DFT results

We ran r2SCAN+rVV10 on the reaction GeH3C4H9(g) → GeH2C4H9* + H* (dissociative adsorption) at neighbouring atoms of two dimers in one row (bare Ge and bare Ge) on clean Ge(001)-(2×1) (2.56 nm² cell) (remark: a state with two lone dangling bonds may have a lower, spin-polarized form) and found that its length of the new Ge-Ge bond in the product is 2.42 Å and its length of the new H-Ge bond in the product is 1.55 Å.